{"compound": "4-layer GaS stack in AbbA BccB CaaC BccB stacking order", "system": "site letters run upward through the stack, cations lowercase and anions uppercase", "method": "rev-vdW-DF2", "remark": "not checked against measurements", "interlayer distance between the facing atomic planes of layers 1 and 2 from the bottom [Å]": 3.115, "interlayer distance between the facing atomic planes of layers 2 and 3 from the bottom [Å]": 3.107, "interlayer distance between the facing atomic planes of layers 3 and 4 from the bottom [Å]": 3.115}
{"compound": "WS2 (6 layers, AbA CaC AbA CaC AbA BcB)", "system": "site letters run upward through the stack, cations lowercase and anions uppercase", "method": "r2SCAN+rVV10", "interlayer distance between the facing atomic planes of layers 1 and 2 from the bottom [Å]": 3.133, "interlayer distance between the facing atomic planes of layers 2 and 3 from the bottom [Å]": 3.121, "interlayer distance between the facing atomic planes of layers 3 and 4 from the bottom [Å]": 3.119, "interlayer distance between the facing atomic planes of layers 4 and 5 from the bottom [Å]": 3.121, "interlayer distance between the facing atomic planes of layers 5 and 6 from the bottom [Å]": 3.132}
{"compound": "a 6-layer stack of WSe2 in AbA CaC AbA BcB AbA BcB stacking", "system": "sites lettered from the bottom, anions in capitals", "method": "optB86b-vdW", "remark": "not checked against measurements; sensitive to the choice of valence shells", "interlayer distance between the facing atomic planes of layers 1 and 2 from the bottom [Å]": 3.198, "interlayer distance between the facing atomic planes of layers 2 and 3 from the bottom [Å]": 3.198, "interlayer distance between the facing atomic planes of layers 3 and 4 from the bottom [Å]": 3.197, "interlayer distance between the facing atomic planes of layers 4 and 5 from the bottom [Å]": 3.197, "interlayer distance between the facing atomic planes of layers 5 and 6 from the bottom [Å]": 3.198}